With PBE0-D3(BJ)//ωB97X-D3(BJ), we obtain for dissociative attachment (e + P(SH) → SH⁻ + P, gas phase) (remark: not checked against measurements; a ground state's spin is unsure) a thermochemical threshold energy at 0 K of 0.67 eV.

Calculations on an isolated pair of neutral Co and La atoms (lowest electronic state found, head-on collision, by centre-of-mass energy) with scalar-relativistic Hartree-Fock (remark: not checked against measurements) yield a distance of closest approach (at 10 eV) of 1.656 Å, a distance of closest approach (at 30 eV) of 1.339 Å, a distance of closest approach (at 100 eV) of 1.074 Å, a distance of closest approach (at 300 eV) of 0.859 Å, a distance of closest approach (at 1000 eV) of 0.630 Å and a distance of closest approach (at 3000 eV) of 0.4525 Å.

With ωB97X-D3(BJ), we obtain for gaseous Mo(NtBu)(OH) (name: (tert-butylimido)(hydroxo)molybdenum) a Hirshfeld charge on the Mo atom of 0.51 e, a Hirshfeld charge on the tert-butylimido ligand of -0.25 e, a Hirshfeld charge on the hydroxo ligand of -0.26 e, a Hirshfeld spin population on the Mo atom of 3.03, a Hirshfeld spin population on the tert-butylimido ligand of -0.07 and a Hirshfeld spin population on the hydroxo ligand of 0.05.

Calculations on Pd2Si (palladium silicide) (space group P-62m) (0.2 at.% excess Pd) with RPBE + transition-state theory with r2SCAN vibrations (remark: the same calculation in r2SCAN missed its lab check on diffusion in compounds; may not be converged with the cell's size; the crystal distorts easily, so it may depend on the cell; a lower path may exist) yield a Arrhenius activation energy at 300 °C of the net-transport (not tracer) diffusivity of Pd (along c) of 0.58 eV.

With HSE06 on r2SCAN+rVV10 geometries, we obtain for Lu- and Nb-codoped o-ZrO2 (Pca2₁), Lu at 12.5% and Nb at 12.5% of the cation sublattice (stress-free, one quasi-random Zr24Lu4Nb4O64 cell, lowest unconstrained path found for polarization reversal in 32 formula units) (remark: not checked against measurements) a switching barrier of 17.2 meV per formula unit.

Calculations on dissociative ionization of gas-phase CFBr2I by electron impact to give CFBr2⁺ + I + 2e⁻ with CCSD(T)//ωB97X-D3(BJ) yield a thermochemical threshold energy at 0 K of 9.86 eV.

With rev-vdW-DF2//r2SCAN+rVV10, we obtain for the reaction H* + H* → H2(g) (recombinative desorption) at the two atoms of one dimer (Ge-H and Ge-H) on H-covered Si(001)-2×1, with its top layer of Ge (2.36 nm² cell) (remark: not checked against measurements) a reaction energy (to the separated products) of 1.15 eV, a reaction energy (to the adsorbed products, before desorption) of 1.08 eV and a desorption energy of the gaseous product of 0.07 eV.

With DFT-r2SCAN, we obtain for an O atom (bonded to 4 In; 2.94 Å from the defect) at an O vacancy holding two H (charge 0; as two H on metals; the missing O was bonded to 4 In; nearest metals In at 2.1 Å, In at 2.2 Å, In at 2.6 Å, In at 2.6 Å and In at 3.5 Å) in amorphous InGaO_x (In/Ga = 2/1) (remark: not checked against measurements; a learned potential made the glass; with the core hole its sign may differ) an initial-state O 1s binding-energy shift (relative to its element's mean in the defect-free film) of 0.01 eV and an initial-state O 1s binding-energy shift (relative to the same atom without the defect) of 0.22 eV.

With HSE06 (partly with r2SCAN force constants) + T-matrix and Boltzmann transport, we obtain for interstitial N in 3C-SiC (space group F-43m) (neutral, 1 unpaired electron, 1e20 defects/cm³) (remark: the same calculation in r2SCAN missed its lab check; leaves out scattering by the defect's spin or reorientation; may not be converged in the phonon mesh; from a small supercell, whose images affect the defect strongly) a reduction of the lattice thermal conductivity at 300 K of 55 % and an added thermal resistivity at 300 K of 2.2 m K/kW.

With rev-vdW-DF2//r2SCAN+rVV10, we obtain for F/Ru(0001) with 7.9 F atoms nm⁻² adsorbed on the originally clean surface (0.76 nm² cell) (remark: r2SCAN+rVV10 missed its lab check on level shifts) a work function of 6.84 eV and a change in work function from the unmodified surface of 1.60 eV.

Calculations on the surface reaction WBr₅* + H* → WBr₄* + HBr* on the Si-terminated (112) surface of tetragonal WSi₂ with harmonic transition-state theory on RPBE//rev-vdW-DF2 yield a log10 of the forward rate constant in s⁻¹ (200 °C, per site at unit coverages) of -7.0, a log10 of the forward rate constant in s⁻¹ (300 °C, per site at unit coverages) of -3.4 and a log10 of the forward rate constant in s⁻¹ (400 °C, per site at unit coverages) of -0.8.

Calculations on gaseous IrH(PF3) (name: hydrido(trifluorophosphine)iridium) with binary-encounter-Bethe (BEB) theory on Hartree-Fock orbitals with an ωB97M-V threshold (remark: not checked against measurements; Hartree-Fock's electronic state may differ from DFT's) yield a total electron-impact ionization cross section at 10 eV of 0.331 Å², a total electron-impact ionization cross section at 12 eV of 1.02 Å², a total electron-impact ionization cross section at 15 eV of 2.29 Å², a total electron-impact ionization cross section at 20 eV of 4.33 Å², a total electron-impact ionization cross section at 30 eV of 7.79 Å² and a total electron-impact ionization cross section at 50 eV of 10.9 Å².

Calculations on the surface reaction Ti(CH2)Cl3(a) → TiCl3(a) + CH2(a) over Al-terminated TiAl(110) (γ phase) with harmonic transition-state theory on RPBE//rev-vdW-DF2 (remark: may include the slab's own magnetism; the saddle has no imaginary mode on a rigid slab) yield a log10 of the backward rate constant in s⁻¹ (300 °C, per site at unit coverages) of 8.2.

Calculations on gas-phase ligand exchange between ScBr3 and Zn(C2H5)2 to form Sc(C2H5)Br2 and Zn(C2H5)Br with collision-limit rate theory on ωB97M-V//ωB97X-D3(BJ) (remark: not checked against measurements; no saddle was found, and the real rate may be far lower) yield a log10 of an upper bound on the reaction probability per collision (100 °C, high-pressure limit) of -1.5, a log10 of an upper bound on the reaction probability per collision (200 °C, high-pressure limit) of -1.1, a log10 of an upper bound on the reaction probability per collision (300 °C, high-pressure limit) of -0.8 and a log10 of an upper bound on the reaction probability per collision (400 °C, high-pressure limit) of -0.7.

Calculations on Ni at an interstitial site in BN (boron nitride) (space group F-43m) (neutral, 1e20 defects/cm³) with HSE06 (partly with r2SCAN force constants) + T-matrix and Boltzmann transport (remark: the same calculation in r2SCAN missed its lab check) yield a mean phonon-defect scattering rate (3 THz) of 120 ns⁻¹, a mean phonon-defect scattering rate (4 THz) of 140 ns⁻¹, a mean phonon-defect scattering rate (6 THz) of 220 ns⁻¹, a mean phonon-defect scattering rate (8 THz) of 70 ns⁻¹, a mean phonon-defect scattering rate (12 THz) of 170 ns⁻¹ and a mean phonon-defect scattering rate (16 THz) of 190 ns⁻¹.

Calculations on Zn at an interstitial site in B4C (boron carbide) (space group Cm) (with the pure elements as reservoirs) with r2SCAN with HSE06 band edges (remark: a lower state may be missing; not checked against measurements) yield a formation energy with Fermi level in mid gap of 5.42 eV and a most stable charge with Fermi level in mid gap of 2 e.

With transition-state theory on HSE06-D3(BJ)//r2SCAN+rVV10, we obtain for the etch step (*Si)Si(OH)3 + H2O(g) + NH3(g) → *SiH + NH3(g) + Si(OH)4(g) (H2O breaking the last Si-Si back bond, with NH3 as the proton's relay; once the site has reacted with 2 H2O) on Si(100)-(2×1) passivated with one H per dimer atom (two per dimer) (1.18 nm² cell) (remark: r2SCAN+rVV10 missed its lab check on barriers) a log10 of the rate constant of crossing the barrier in s⁻¹ (from the adsorbed state, 25 °C) of 0.8, a log10 of the rate constant of crossing the barrier in s⁻¹ (from the adsorbed state, 250 °C) of 5.4 and a log10 of the rate constant of crossing the barrier in s⁻¹ (from the adsorbed state, 600 °C) of 7.8.

Calculations on gaseous CuS (name: copper monosulfide) with binary-encounter-Bethe (BEB) theory on Hartree-Fock orbitals with an ωB97M-V threshold (remark: not checked against measurements; Hartree-Fock's electronic state may differ from DFT's) yield an electron-impact ionization rate coefficient (Maxwellian electrons, kT = 2 eV) of 4.5e-16 m³/s, an electron-impact ionization rate coefficient (Maxwellian electrons, kT = 3 eV) of 2.8e-15 m³/s, an electron-impact ionization rate coefficient (Maxwellian electrons, kT = 5 eV) of 1.4e-14 m³/s and an electron-impact ionization rate coefficient (Maxwellian electrons, kT = 10 eV) of 6e-14 m³/s.

Calculations on a freestanding HfO2 membrane with (101) faces and 5 cation layers, derived from the polar oIII polymorph (Pca2_1) (polar axis c, bare) with r2SCAN+rVV10 (remark: not checked against measurements; it may have no barrier to the lower form; only metastable) yield a mean cation Bader charge in cation layer 1 (counted from the polarization's positive face) of 2.54 e, a mean cation Bader charge in cation layer 2 (counted from the polarization's positive face) of 2.62 e, a mean cation Bader charge in cation layer 3 (counted from the polarization's positive face) of 2.66 e, a mean cation Bader charge in cation layer 4 (counted from the polarization's positive face) of 2.65 e and a mean cation Bader charge in cation layer 5 (counted from the polarization's positive face) of 2.59 e.

Calculations on the gas-phase dissociative ionization e⁻ + Al(EtCp)Me → Al(EtCp) + CH3⁺ + 2 e⁻ with r2SCAN-D4//ωB97X-D3(BJ) (remark: not checked against measurements) yield a thermochemical threshold energy at 0 K of 11.30 eV.

Calculations on an O vacancy near the interface of nitrided SiO2 on Si(001) (1.1 Å into the Si from interface 1, total charge 0, reaction: Si-Si + H2 → Si-H + H-Si) with DFT-HSE06 (remark: one path at one site in one model; not checked against measurements) yield a forward barrier of 1.88 eV, a reverse barrier of 1.72 eV and a reaction energy (final less initial state) of 0.16 eV.

With DFT-PBEsol, we obtain for Pd_i diffusion in β-silicon nitride (path: the lowest for long-range travel along one line, charge 0) (remark: not checked against measurements) a lowest principal value of the saddle's elastic dipole less the ground state's orientation average (positive if it expands the crystal) of -1.4 eV, a middle principal value of the saddle's elastic dipole less the ground state's orientation average (positive if it expands the crystal) of 0.9 eV and a highest principal value of the saddle's elastic dipole less the ground state's orientation average (positive if it expands the crystal) of 0.9 eV.

Calculations on a N-for-O substitution in monoclinic gallium(III) oxide (on the O site with 4 Ga neighbours at a mean 2.01 Å, net spin 1 μB at charge 0 and 0 μB at charge -1, in a metastable form at charge 0) with DFT-r2SCAN (remark: the host also self-traps holes; such energies were too low in their lab check) yield a vertical photoionization energy (hole release from charge 0) of 2.29 eV.

With binary-encounter-Bethe (BEB) theory on Hartree-Fock orbitals with an ωB97M-V threshold, we obtain for gaseous SnH2I2 (name: dihydridodiiodotin) (remark: not checked against measurements) an electron-impact ionization rate coefficient (Maxwellian electrons, kT = 2 eV) of 7.2e-16 m³/s, an electron-impact ionization rate coefficient (Maxwellian electrons, kT = 3 eV) of 5.4e-15 m³/s, an electron-impact ionization rate coefficient (Maxwellian electrons, kT = 5 eV) of 3.1e-14 m³/s and an electron-impact ionization rate coefficient (Maxwellian electrons, kT = 10 eV) of 1.3e-13 m³/s.

With ωB97M-V//ωB97X-D3(BJ), we obtain for gaseous TiF3(C2H4) (name: (ethylene)trifluorotitanium) (remark: not checked against measurements) an adiabatic electron affinity of 1.87 eV.

With r2SCAN+rVV10, we obtain for Mg-doped polar orthorhombic Hf0.5Zr0.5O2 (Pca2₁) with Mg on 3.12% of cation sites and charge-compensating vacancies on 1.56% of O sites ((111) film at 0% biaxial strain, one quasi-random Zr16Hf15MgO63 cell, single domain, axis 1 the long one and 3 along the polarization as counted from fluorite) a clamped-ion piezoelectric constant e33 of 0.60 C/m², an internal-strain part of the piezoelectric constant e33 of -1.96 C/m² and a clamped-ion elastic constant C33 of 432 GPa.

Calculations on the gas-phase reaction RuH2(PF3)4 → Ru(PF3)4 + H2 with a collision-limit estimate on PBE0-D3(BJ) with Lindemann falloff (remark: not checked against measurements) yield a log10 of an upper bound on the rate constant in s⁻¹ (300 °C, in 100 Pa of N2) of 2.2.

Calculations on the isolated neutral N–Os diatomic system (lowest electronic state found, relative to the separate atoms) with scalar-relativistic CCSD(T) (remark: not checked against measurements; lacks spin-orbit coupling, which matters here) yield an interaction energy (1.4 Å apart) of -3.336 eV and an interaction energy (1.5 Å apart) of -5.125 eV.

Calculations on a single Cu adatom at a B step (with a triangular microfacet), with Ge in every second site of its edge, of Cu(111) with r2SCAN+rVV10 (remark: this method missed its lab check on barriers; the added element's arrangement is assumed) yield a hopping barrier on the upper terrace of 0.105 eV, a hopping barrier along the step's foot of 0.427 eV, a barrier for descending the step by a hop, from its upper edge of 0.437 eV, a Ehrlich-Schwoebel barrier by a hop (descent saddle less terrace saddle) of 0.583 eV, a barrier for descending the step by exchange, from its upper edge of 0.056 eV and a Ehrlich-Schwoebel barrier by exchange (descent saddle less terrace saddle) of 0.203 eV.

With r2SCAN+rVV10, we obtain for one Ar atom in hydrogenated amorphous silicon, with 10% H (modelled as H12Si108) (at one cell's lowest site, centred 2.19 Å from the nearest atom of the undisturbed glass, closest contact Ar to H 2.48 Å, at rest) (remark: a learned potential made the glass) a harmonic wavenumber of the guest with the glass held still (highest mode) of 160 cm-1, a harmonic wavenumber of the guest with the glass held still (2nd highest mode) of 90 cm-1 and a harmonic wavenumber of the guest with the glass held still (3rd highest mode) of 80 cm-1.

With HSE06 on r2SCAN+rVV10 geometries, we obtain for a 5-layer stack of WS2 in AbA BcB AbA CaC AcA stacking (sites lettered from the bottom, anions in capitals) (remark: not checked against measurements) a conduction band minimum relative to the vacuum above (at K) of -3.803 eV, a share of the conduction band minimum on layer 1 from the bottom of 0.00 %, a share of the conduction band minimum on layer 2 from the bottom of 0.00 %, a share of the conduction band minimum on layer 3 from the bottom of 0.00 %, a share of the conduction band minimum on layer 4 from the bottom of 100 % and a share of the conduction band minimum on layer 5 from the bottom of 0.00 %.

Calculations on the reaction Si-H + CH3OH → Si-OCH3 + H2 of one molecule with one Si-H bond in non-crystalline SiCN hydrogenated to 39 at.% H (cell formula Si36N22C28H54) (at one 1.49 Å bond picked as typical, with the attacked Si bonded to 2 H and 2 C, and the leaving H to 1 Si) with r2SCAN+rVV10 (remark: not checked against measurements; the glass is a bond-switching model) yield an energy of the molecule beside the bond before it reacts (relative to the free gas and the empty glass) of -0.57 eV.